With r2SCAN+rVV10, we obtain for a (113)-oriented surface of KTl3F4 in #129 a surface energy of 0.3 J/m2.
With r2SCAN+rVV10, we obtain for a (211)-oriented surface of LiCl·H2O in #51 a surface energy of 0.3 J/m2.
With r²SCAN, we obtain for a (411)-oriented surface of Mg17Cd12 in #217 a surface energy of 0.6 J/m2.
With PBEsol, we obtain for a (11-20)-oriented surface of YNi2Zn3 in #191 (no spin) a surface energy of 1.6 J/m2.